Simulation summary

DFT-r2SCAN gives PbTiAs2O8 [C2/m] (on the lattice of BaTiAs2O8) an onset of the high-absorption region (α ≥ 10/μm) of 3.567 eV, a power reflection coefficient at 589 nm of 13.35 %, a RI at 589 nm of 2.151, an absorption index k at 589 nm of 0.000, a RI at 193 nm of 1.995 and an absorption index k at 193 nm of 1.248.